PtAl35N36 (P3m1) by r²SCAN → volume 11 Å³ per atom
β-MgMoO4 (C2/m) by derived from HSE06, and from the study of self-trapping (r2SCAN, with the carrier's self-interaction removed), with any spin-orbit correction → calculated energy gap, corrected for any spin-orbit coupling, minus the depth of the self-trapped electron state below the CBM 3.16 eV
CaGe (Cmcm) by r²SCAN → formation energy per atom -0.8 eV/atom
K2ZnSb(SH)S3 (P-1) by HSE → calculated E_gap 3.7 eV
CeNi2Sn2(100) surface (P4/nmm) by r²SCAN → E_vac − EF 4.1 eV
Li2Pd3Sn2(0001) surface (R3m) by RPBE → E_ads(O) from RPBE -0.08 eV, ΔE_OH* (RPBE) -0.98 eV, E_ads(O) − E_ads(OH) (RPBE) 0.90 eV
Si2BAs (I-42d), Sb interstitial by the study of a defect (r2SCAN, against HSE06's band edges) → ΔEf of the defect at midgap under optimal growth conditions for its formation 6.31 eV, interstitial formation energy at mid-gap (elemental reference) 6.31 eV
GaCr8Ti7F48 (I4/mmm) by r2SCAN+U → volume 15 Å³ per atom
LaMg6Ge2 (P4/mmm), (112) surface by r²SCAN → E_vac − EF 3.9 eV
V2C (P-3m1) by r2SCAN, harmonic → min ω_opt(Γ) (r2SCAN, < 0 if imaginary) 217 cm⁻¹, highest optical phonon frequency at the Gamma point calculated with r2SCAN without LO/TO splitting 684 cm⁻¹, lowest cell-doubling phonon frequency (r2SCAN, negative if imaginary) 97 cm⁻¹, r2SCAN imaginary soft-mode frequency (most negative value, 0 if none) 0 cm⁻¹, r²SCAN maximum phonon frequency ω_max 734 cm⁻¹, average phonon frequency ⟨ω⟩ calculated with r2SCAN 406 cm⁻¹
CoPd (P4/mmm) by r²SCAN → theoretical density 10.46 g cm⁻³, formation energy with respect to competing phases 78 meV atom⁻¹, crystal binding energy relative to isolated atoms 4.35 eV/atom, density of states at the Fermi energy 0.71 per eV per atom
Gd3LuMo6O24 (P1) by r²SCAN → calculated E_gap 3.6 eV
Ba3Sn2O7 (I4/mmm) by an optimally tuned hybrid (PBE-based, with a spin-orbit correction) → calculated optimally tuned hybrid-functional separation between the lowest direct gap and the fundamental gap 0.26 eV
AgCuAl2O4 (P-6m2) by r²SCAN → theoretical density 5.74 g cm⁻³, formation energy with respect to competing phases 27 meV atom⁻¹, crystal binding energy relative to isolated atoms 5.40 eV/atom
Mg4CdTe5 (P3m1), Ge on Te's site by r2SCAN+rVV10, against HSE06's band edges → EC − ED 1.87 eV, acceptor level above the VBM 1.09 eV, depth ΔE of the deepest defect level from the closer of Ec and Ev 1.09 eV
Co7Ir3 (Amm2) by r²SCAN → modulus of rigidity 111 GPa, modulus of elasticity 284 GPa